- RhCu$_{5}$ [No. 65]: r2SCAN meta-GGA Debye temperature derived from elastic moduli 341.6 K
- Mo$_{4}$Ag$_{3}$ [No. 69]: DFT (PBEsol) Debye temperature derived from elastic moduli 293.4 K
- D022 Ni$_{3}$Al: r2SCAN meta-GGA Debye temperature derived from elastic moduli 456.3 K; vs lab value: Ni3Al (Pm-3m): Debye temperature 462 K (from elastic constants, from measured elastic moduli)
- MgAgZn$_{2}$Te$_{4}$ [No. 40]: DFT (PBEsol) Debye temperature derived from elastic moduli 159.5 K